Calculated properties

Compound, Symmetry, Theory, Quadrupole coupling size (Cu) [MHz], Highest NQR line (Cu) [MHz], Field gradient Vzz (Ge) [×10²¹ V/m²], Field gradient's asymmetry (Ge), Quadrupole coupling size (Ge) [MHz], Highest NQR line (Ge) [MHz]
Cu3Mg2Ge, P63/mmc, r²SCAN, 18.7, 9.43, -5.18, 0.00, 24.5, 4.09